Calculated properties

r2SCAN with HSE06 band edges run on AlN(000-1) with a HfPt3 overlayer (remark: this method failed its lab check) finished: Schottky barrier height for electrons = 2.85 eV, Schottky barrier height for holes = 2.75 eV
r2SCAN with HSE06 band edges run on Si(111) with a Rh2Si overlayer finished: Schottky barrier height for electrons = 0.65 eV, Schottky barrier height for holes = 0.47 eV
HSE06 run on Se_As substitutional defect at the interface between TiN(001) and In0.5Ga0.5As(001), 1.44·10¹⁴ at./cm² (remark: the Fermi level reaches a band edge; an idealized interface; the same calculation in r2SCAN failed its lab check on Si and Ge) finished: n-type Schottky barrier Φ_Bn = -0.03 eV, p-type Schottky barrier height = 0.66 eV
r2SCAN with HSE06 band edges run on ZnO(0001) with a RhBi overlayer (remark: this method failed its lab check) finished: Schottky barrier height for electrons = -0.59 eV, Schottky barrier height for holes = 3.09 eV
r2SCAN+rVV10 with HSE06 band edges run on Fd-3m HfMo2(100) on I-42d CaGeN2(001) (remark: this method failed a lab check: a barrier's change between two metals on one substrate) finished: Schottky barrier height for electrons = 1.63 eV, Schottky barrier height for holes = 2.37 eV
r2SCAN+rVV10 with HSE06 band edges run on Ir(001) on LaScO3(100) (orthorhombic perovskite structure) finished: Schottky barrier height for electrons = 2.66 eV
r2SCAN with HSE06 band edges run on InP(001) with a LaS overlayer (remark: this method failed its lab check) finished: Schottky barrier height for electrons = 0.75 eV, Schottky barrier height for holes = 0.58 eV
r2SCAN+rVV10 with HSE06 band edges run on MoC(10-10) (P-6m2) on a CuAlO2(10-10) (P6_3/mmc) substrate (remark: this method failed a lab check: a barrier's change between two metals on one substrate) finished: Schottky barrier height for electrons = 2.16 eV, Schottky barrier height for holes = 1.34 eV